First-principles data

Task: estimate the HSE06 result for a Ge dangling bond (backed by two Si and one Ge) with added F near the interface of SiO2 on relaxed Si0.25Ge0.75(001) (distance from interface 1 into the Si0.25Ge0.75: 1.4 Å) (remark: one site in one model; the site was built around H, so may be tight; a lower structure may be missing; not checked against measurements).
Answer: binding energy (positive if bound) relative to interstitial F 8.6 Å into the Si0.25Ge0.75 (Fermi level at the VBM of Si0.25Ge0.75) 2.07 eV, binding energy (positive if bound) relative to interstitial F 8.6 Å into the Si0.25Ge0.75 (Fermi level at mid-gap of Si0.25Ge0.75) 1.88 eV and binding energy (positive if bound) relative to interstitial F 8.6 Å into the Si0.25Ge0.75 (Fermi level at the CBM of Si0.25Ge0.75) 1.14 eV